First-principles data

Rb₃K₃H₄Br₂ [C2] by PBEsol+D3(BJ) (remark: doubtful) -> harmonic mean of the directional hole effective masses 2.813 m_e
Pd₂VGe [I4/mmm] by r²SCAN (remark: not the ground state) -> electronic density of states near the Fermi level (within about 0.2 eV) 0.455 states/eV per atom, average band velocity magnitude at EF 3.436 10⁵ m/s, spin polarisation in the vicinity of the Fermi level 29.31 %, maximum spin magnetic moment on a single atom 1.345 μ_B
AlAgSiTe₄ [I4̄], +2.4% strain along [001], no Poisson relaxation by r²SCAN -> electron band mass 0.54 m_e
CuRbF₆ [R3̄] by HSE06 -> bulk modulus B 12 GPa